DFT results

[SevenNet-0 (machine-learned potential)] Pd2CuIn in I4/mmm: average volume per atom = 15.7 Å³ per atom
[LAK] Li₃Nb₂BiO₉ in P3̄m1, #164: electron band mass = 0.38 m_0
[r2SCAN] Nb₂V₂CN₃ in P3m1, #156: phonon-limited basal-plane resistivity at 300 K = 46.37 uOhm cm, c-axis electron-phonon resistivity at 300 K = 639.1 uOhm cm, total EPC strength λ = 0.723, electron MFP at 300 K = 2.333 nm
[PBEsol] HfV₄W in F4̄3m, #216: Poisson's ratio (Hill) = 0.421, v_L (polycrystal) = 4.824 km/s, aggregate shear-wave velocity V_S = 1.786 km/s, θ_D^el = 246.5 K